Computed values

When the reaction MoO2Cl2 → MoO2Cl* + Cl* at a full inhibitor layer of butanethiol (bound by BuSH → C4H9S* + ½ H2; 5.0 per nm²), less one molecule per cell, on Mo(110), with half a layer of O in threefold hollows (2×1) (1.82 nm² cell) is calculated with r2SCAN+rVV10 (remark: not checked against measurements; from a constrained structure, not a true saddle; the reference layer relaxed to a lower form; the top may be a constrained point on the way into the layer), the transition-state energy relative to the separated reactants is -0.30 eV and the transition-state energy difference between the inhibited and uninhibited surfaces (inhibited − uninhibited, each at its best site) is 1.83 eV.
When Mo(CO)6 adsorbed on a full inhibitor layer of pyrrole (bound by pyrrole → C4H4N* + ½ H2; 3.9 per nm²), less one molecule per cell, on bare TiN(100) (1.78 nm² cell) is calculated with optB88-vdW//r2SCAN+rVV10 (remark: not checked against measurements; the inhibitors move aside, over an unknown barrier), the molecular adsorption energy, E(surface + molecule) − E(surface) − E(molecule) is -1.21 eV.
When the reaction Ru(EtCp)(dmpd) → C14H19Ru* + H* (by C-H scission; Ru(EtCp)(dmpd) = (2,4-dimethylpentadienyl)(ethylcyclopentadienyl)ruthenium) at a full inhibitor layer of 3-hexyne (bound by hexyne → C6H9* + ½ H2; 2.7 per nm²) on bare Cu(111) (1.48 nm² cell) is calculated with rev-vdW-DF2//r2SCAN+rVV10 (remark: not checked against measurements; a product has no bond to the surface, and might desorb; the inhibitors move aside, over an unknown barrier), the final-state energy with products adsorbed, relative to reactants at infinite separation is 0.90 eV.
When the reaction O-H* + HfCl4 → O-HfCl3* + HCl at a full inhibitor layer of benzoic acid (bound by PhCOOH + OH* → C7H5O2* + H2O; 5.0 per nm²) on amorphous HfO2 with 6.7 OH per nm² (1.19 nm² cell, gas at 10 Pa) is calculated with transition-state theory on HSE06-D3(BJ)//r2SCAN+rVV10 (remark: not checked against measurements; from a constrained structure, not a true saddle; one patch of a glass that a learned potential made; the final products' energy is unknown; with estimated vibrations), the base-10 logarithm of the per-site net rate in s⁻¹ at 150 °C, assuming no competing reactions is -43.6, the base-10 logarithm of the per-site net rate in s⁻¹ at 250 °C, assuming no competing reactions is -35.5 and the base-10 logarithm of the per-site net rate in s⁻¹ at 350 °C, assuming no competing reactions is -30.0.
We ran rev-vdW-DF2//r2SCAN+rVV10 on bis(ethylcyclopentadienyl)ruthenium adsorbed on a full inhibitor layer of butylsilane (bound by SiH3(nBu) → SiC4H10* + H2; 6.3 per nm²) on clean ruthenium (0001) surface (A = 1.57 nm² per cell) (remark: not checked against measurements; the reference layer relaxed to a lower form) and found that its molecular adsorption energy, E(surface + molecule) − E(surface) − E(molecule) is -0.62 eV.
When the reaction O-H* + Ru(EtCp)2 → O-Ru(EtCp)* + EtCpH (Ru(EtCp)2 = bis(ethylcyclopentadienyl)ruthenium) at a full inhibitor layer of (dimethylamino)dimethyl(3,3,3-trifluoropropyl)silane (bound by SiMe2(C2H4CF3)(NMe2) + H* → SiC5H10F3* + C2H7N; 2.1 per nm²) on a-SiO2 (4.1 OH/nm²) (A = 1.45 nm², P = 10 Pa) is calculated with transition-state theory on rev-vdW-DF2//r2SCAN+rVV10 (remark: not checked against measurements; an unconfirmed saddle; one patch of a glass that a learned potential made; the slab has a lower form; with estimated vibrations), the E_a(from adsorbed state, 250 °C) in the Arrhenius rate law is 2.86 eV, the log10 of the rate constant from the adsorbed state in s⁻¹ at 250 °C is -16.5, the lg(k_rev/s⁻¹), T = 250 °C is 6.3 and the log10 γ (γ = reaction probability per collision) at 250 °C is -29.3.
When the reaction [C4H9S]* + MoO2Cl2 → Cl* + [C4H9S]MoO2Cl at a full inhibitor layer of butanethiol (bound by BuSH → C4H9S* + ½ H2; 6.1 per nm²), less one molecule per cell, on clean tungsten (110) surface (A = 1.48 nm² per cell) is calculated with r2SCAN+rVV10 (remark: not checked against measurements; the reference layer relaxed to a lower form), the reaction energy including product desorption, relative to the separated reactants is 0.96 eV.